DFT results

| Crystal | Case | Functional | Remark | Doping reaction energy (reactant: rock-salt SrO, by-product: monoclinic ZrO2) [eV per Sr] | Vacuum-level offset of the doped film minus that of the undoped film (dopant-side face relative to the opposite face) [eV] |
|---|---|---|---|---|---|
| a free-standing (001) film of 6 cation layers cut from antipolar orthorhombic (Pbca) ZrO2 | indexed on a 10.1 × 5.3 × 5.1 Å cell, bare, doped with 1 Sr for Zr and 1 O vacancy per 53 Å² cell, dopants in the second cation layer | r²SCAN on r²SCAN+rVV10 geometries | not checked against measurements; includes a lasting rearrangement of the host | -0.382 | 1.96 |